ordered Sn0.5Ge0.5O2 (I-4m2), external pressure of 15 GPa / DFT-PBEsol / lowest optical phonon at the zone centre (negative if imaginary): 167.8 cm⁻¹
CaBeF4 (I41/a) / DFT-r2SCAN / lowest optical phonon at the zone centre (negative if imaginary): 141.5 cm⁻¹ / mean electronic relative permittivity: 2.137 / long-wavelength refractive index (mean over directions): 1.462 / birefringence (extraordinary less ordinary index): 0.005 [observed: CaBeF4 (I41/amd): refractive index = 1.393 (at 589 nm, greatest principal value)]
LiS8 (P-1), at 6 GPa / HSE06+D3(BJ) / lowest optical phonon at the zone centre (negative if imaginary): 39.18 cm⁻¹
Cd3WN4 (I-42m) / DFT-r2SCAN / lowest optical phonon at the zone centre (negative if imaginary): 90.07 cm⁻¹ / mean lattice thermal conductivity at 300 K: 13.15 W/(m K) / lattice thermal conductivity across the c axis at 300 K: 13.37 W/(m K) / mean lattice thermal conductivity at 300 K with a single isotope of each element: 13.50 W/(m K)
NaPSSe2 (Immm) / PET-OMAD-S (machine-learned potential) / lowest optical phonon at the zone centre (negative if imaginary): -51.86 cm⁻¹
VIr3 (Pm-3m) / CHGNet 0.3.0 (machine-learned potential) / lowest optical phonon at the zone centre (negative if imaginary): 56.76 cm⁻¹
Na2AuH5 (I4mm) / DFT-r2SCAN / lowest optical phonon at the zone centre (negative if imaginary): 109.7 cm⁻¹ / mean electronic relative permittivity: 3.838 / long-wavelength refractive index (mean over directions): 1.959 / birefringence (extraordinary less ordinary index): 0.225
ordered KVBr2.5Cl0.5 (Amm2) / DFT-PBEsol (remark: not the ground state) / lowest optical phonon at the zone centre (negative if imaginary): -30.58 cm⁻¹